Calculated properties

formula; space group; method; result
Co2TaAl(111) surface; P4/mmm; DFT (r2SCAN); electron work function 4.5 eV
Sr10GaGe5; I422; DFT (r2SCAN); energy gain of the FM state over the most stable alternative spin configuration 16 meV per magnetic atom
RaWS4; I41/acd; DFT (r2SCAN); clamped-ion permittivity ε∞ computed with the r2SCAN functional 3.88
c-Zr3N4(100) surface; I-43d; DFT (r2SCAN); surface energy 2.1 J m-2